DFT results

With rVV10, we obtain for BN (#187) (starting model isostructural with WC) a density of states within about 0.2 eV of the Fermi level of 0.225 states/eV per atom, a mean Fermi velocity of 8.446 10⁵ m/s and an energy relative to the zinc blende structure of 2611 meV/atom.

Calculations on TaMo2 (#139) with r²SCAN yield a density of states within about 0.2 eV of the Fermi level of 0.391 states/eV per atom and a mean Fermi velocity of 8.487 10⁵ m/s.

Calculations on B2 RuAl (Pm-3m) (+0.8% uniaxial strain along [110]) with PW91 yield a density of states within about 0.2 eV of the Fermi level of 0.778 states/eV per atom and a mean Fermi velocity of 5.633 10⁵ m/s.

Calculations on β1-Cu3Al (#225) with GGA-PBE yield a density of states within about 0.2 eV of the Fermi level of 0.263 states/eV per atom and a mean Fermi velocity of 11.93 10⁵ m/s.

With GGA-PBEsol, we obtain for CrB-type CaSi (#63) a density of states within about 0.2 eV of the Fermi level of 0.464 states/eV per atom, a Drude plasma energy (mean over directions) of 3.034 eV and a resistivity times mean free path, ρλ (mean over directions) of 24.00 10⁻¹⁶ Ω m².

With PBE+D3(BJ), we obtain for rock salt InTe a density of states within about 0.2 eV of the Fermi level of 0.464 states/eV per atom and a mean Fermi velocity of 9.983 10⁵ m/s.

Calculations on BaSn2Sb2 (#164) with DFT-LDA yield a density of states within about 0.2 eV of the Fermi level of 0.590 states/eV per atom.

Calculations on Hf2Al (#140) with GGA-PBE yield a density of states within about 0.2 eV of the Fermi level of 1.028 states/eV per atom.

Calculations on VAlB (Cmcm) with DFT-LDA yield a density of states within about 0.2 eV of the Fermi level of 0.616 states/eV per atom.

With r²SCAN, we obtain for CrB-type NbB (#63) a density of states within about 0.2 eV of the Fermi level of 0.224 states/eV per atom, a mean Fermi velocity of 6.160 10⁵ m/s, a Drude plasma energy (mean over directions) of 4.930 eV and a resistivity times mean free path, ρλ (mean over directions) of 14.12 10⁻¹⁶ Ω m².

Calculations on beta-tin Si with WC yield a density of states within about 0.2 eV of the Fermi level of 0.354 states/eV per atom, a mean Fermi velocity of 12.69 10⁵ m/s and an energy relative to the diamond structure of 216.2 meV/atom.

With GGA-PBE, we obtain for NiMo (#221) a density of states within about 0.2 eV of the Fermi level of 1.635 states/eV per atom and a mean Fermi velocity of 3.207 10⁵ m/s.